Within HSE, a Cd-for-Zn substitution in chalcopyrite ZnSiAs2 (1 of 8 replaced) is found to have a calculated width of the largest electronic gap close to EF of 1.773 eV and a calculated HOMO-LUMO energy gap ΔEHL of 1.773 eV. Experiment gives undoped ZnSiAs2 (chalcopyrite, I-42d) a band gap of 1.7 eV (300 K, direct).
A Sb-for-Si substitution (site 1 of 2) in CuInSi2O6 [R3] (1 of 8 replaced) was studied in PBEsol+U, where its calculated width of the largest electronic gap close to EF equals 0.325 eV and its calculated HOMO-LUMO energy gap ΔEHL equals 0.000 eV.